{"compound": "La2NiTiO6", "space_group": "P21/c", "system": "neutral Ni vacancy, Ni-rich", "method": "r2SCAN+U", "formation energy E_f [eV]": 4.26}
{"compound": "ordered W0.875Mo0.125Se2", "space_group": "P-6m2", "system": "vacant Se site, crystallographic site 6n, (x, y, z) = (0.5, 0.5, 0.37)", "method": "DD-RSH-CAM", "(0/-1) acceptor level above the valence band [eV]": 1.00, "(0/-1) acceptor level below the conduction band [eV]": 0.47}
{"compound": "rock-salt ZrN", "space_group": "Fm-3m", "system": "dilute Mg-for-Zr substitution", "method": "r2SCAN", "remark": "with a chemical potential of -2.72 eV for the replaced atom", "dissolution energy from the elemental solute [eV]": -1.53}
{"compound": "La2 N2 Se1", "space_group": "C2/c", "system": "(31-1)-oriented surface, terminated by N over La", "method": "r2SCAN", "surface energy γ [J m⁻²]": 0.63}
{"compound": "Ge1 In1 Te3", "space_group": "R-3", "system": "Sb-for-Te substitution", "method": "r2SCAN+rVV10 with HSE06 band edges", "zero-phonon transition energy for electron capture by the q = 0 defect [eV]": 0.88, "relaxation energy for electron capture in charge state 0 [eV]": 0.18, "mean phonon energy Eph for capture of an electron by the 0 charge state [meV]": 16, "lower bound on the electron–phonon coupling strength (Huang–Rhys S) for electron capture at defect charge 0": 11.2, "classical barrier height Eb for radiationless electron capture at defect charge 0 [eV]": 0.70, "luminescence peak if a centre of charge 0 captures an electron radiatively [eV]": 0.70}
{"compound": "monoclinic PdSe2", "system": "(001)-oriented surface, terminated by Se over Pd, from the bulk band edges", "observed": "PdSe2 (Pbca): electron affinity = 4.35 eV (nanostructure, 10.5 nm thick nanosheet)", "method": "HSE06", "conduction band minimum below the vacuum level [eV]": 5.06}
{"compound": "Ga2 O4 Zn1", "space_group": "Imma", "system": "Mg-for-Ga substitution, Wyckoff position 4a (0, 0, 0)", "method": "r2SCAN with HSE06 band edges", "remark": "further charges may be stable", "(0/-1) acceptor level above the valence band [eV]": 0.76, "(0/-1) acceptor level below the conduction band [eV]": 2.60}
{"compound": "Ba2Sc2(B2O5)(BO3)2", "space_group": "C2/c", "system": "O vacancy, site 8f at 0.01 0.22 1.0", "method": "HSE06", "remark": "further charges may be stable", "(+2/0) transition level above the valence band [eV]": 3.64, "(+2/0) transition level below the conduction band [eV]": 1.67}
{"compound": "La6Pd13Zn4", "space_group": "Im-3m", "system": "neutral La vacancy, La-rich", "method": "r2SCAN", "formation energy E_f [eV]": 3.64}
{"compound": "Mn5Si3-type Y5Si3", "system": "(0001)-oriented surface, terminated by half a layer of Y over Y3Si3", "method": "r2SCAN", "change in distance of the outermost Y atoms from the slab midplane on relaxation [Å]": -0.16}
{"compound": "O9 P2 Te2", "space_group": "Cc", "system": "C-for-O substitution, Wyckoff position 4a (0.07, 0.09, 0.17)", "method": "HSE06", "remark": "further charges may be stable", "(+4/+3) transition level above the valence band [eV]": 1.49, "(+4/+3) transition level below the conduction band [eV]": 3.58, "(+3/+2) triple donor level above the valence band [eV]": 1.68, "(+3/+2) triple donor level below the conduction band [eV]": 3.39, "(+2/-1) transition level above the valence band [eV]": 2.69, "(+2/-1) transition level below the conduction band [eV]": 2.38}
{"compound": "orthorhombic Ba2SiO4", "space_group": "Pnma", "system": "vacant Si site", "method": "r2SCAN with HSE06 band edges", "remark": "further charges may be stable", "number of singly occupied orbitals in the +3 charge state": 1, "number of singly occupied orbitals in the +2 charge state": 0.00, "number of singly occupied orbitals in the +1 charge state": 1, "number of singly occupied orbitals in the 0 charge state": 0.00, "number of singly occupied orbitals in the -2 charge state": 0.00, "number of singly occupied orbitals in the -3 charge state": 1}
{"compound": "Ge1 Ho1 Ti1", "space_group": "P4/nmm", "system": "neutral vacant Ge site, Ge-rich", "method": "r2SCAN", "formation energy E_f [eV]": 3.75}
{"compound": "V1.75Ru0.25O5", "space_group": "Pmmn", "system": "statistically disordered mixed crystal", "method": "r2SCAN+rVV10", "mean magnitude of ms(Ru) inside atomic spheres [Bohr magnetons]": 0.35}
{"compound": "ZnIn2TeSe3", "space_group": "P1", "system": "Te vacancy", "method": "DD-RSH-CAM", "(+2/0) transition level above the valence band [eV]": 0.54, "(+2/0) transition level below the conduction band [eV]": 1.44}
{"compound": "In2 Li2 Se6 Si1", "space_group": "Cc", "system": "Li antisite on the In site, Wyckoff position 4a (0.34, 0.07, 0.01)", "method": "r2SCAN+rVV10 with HSE06 band edges", "remark": "further charges may be stable", "spectral width of the emission at T = 300 K (e⁻ capture, initial q = -1) [eV]": 0.47}